DFT results

In4NAs3 (space group P3m1, trigonal), +2% uniaxial strain parallel to [0001] / r2SCAN meta-GGA / a-axis length: 4.105 Å / c lattice constant: 13.85 Å / ρ: 5.733 g cm⁻³ / avg. NN distance r_NN: 2.467 Å / shortest center-to-vertex distance in the N coordination polyhedron: 2.177 Å / largest N–ligand distance in the first coordination shell: 2.428 Å
CrGeAl2 (space group I4/mmm), at 20 GPa / DFT (PBEsol) / a-axis length: 3.584 Å / c lattice constant: 7.785 Å / ρ: 5.931 g cm⁻³ / avg. NN distance r_NN: 2.534 Å / shortest center-to-vertex distance in the Al coordination polyhedron: 2.534 Å / largest Al–ligand distance in the first coordination shell: 2.646 Å